Calculated properties

1. TiAg3Zn12 intermetallic [P4/mmm, no. 123], neutral vacant Ag site (Va_Ag) (site 2 of 2), supercell size: 32 atoms: HSE06 hybrid DFT density of states N(E) averaged over approximately E_F ± 0.4 eV 0.276 states/eV per atom
2. Ir3Co intermetallic [Pmmm, no. 47], neutral vacant Ir site (Va_Ir) (next to 2 Co and 10 Ir), supercell size: 32 atoms: r2SCAN meta-GGA density of states N(E) averaged over approximately E_F ± 0.4 eV 0.994 states/eV per atom, spin polarization ratio near the Fermi energy -13.39 %, net spin magnetic moment per cell 17.09 Bohr magnetons, maximum local spin moment 1.992 Bohr magnetons